{"formula": "trigonal RbTmSnCl6", "sg": "P312", "xc": "r²SCAN+rVV10", "electron effective mass in the ab plane [m_0]": 2.4, "m_e* along c [m_0]": 3.3}
{"formula": "tetragonal Cr3PdN", "sg": "P-4m2", "xc": "r2SCAN", "occupation n_3d per Cr atom": 4.8, "occupied Cr 3d band centre relative to E_F [eV]": -2.02, "occupation n_4d per Pd atom": 9.3, "occupied Pd 4d band centre relative to E_F [eV]": -3.13, "occupation n_2p per N atom": 4.3, "occupied N 2p band centre relative to E_F [eV]": -5.60}